Compound, Space group, System, Theory, Remark, Result
tetragonal CoPdSc2, "P4/mmm, #123", -, HSE06, doubtful; without LO-TO splitting, highest zone-center phonon frequency 285 cm-1
1T-vanadium diselenide, -, "+2% [0001] uniaxial strain, lateral dimensions fixed", HSE06+D3(BJ), -, "density of states within about 0.2 eV of the Fermi level 0.204 states/eV per atom; spin polarisation near the Fermi level 76.67 %; largest spin moment on one atom 1.284 μB; energy relative to the unstrained cell 1.346 meV/atom; uniaxial stress, positive in tension 1.031 GPa"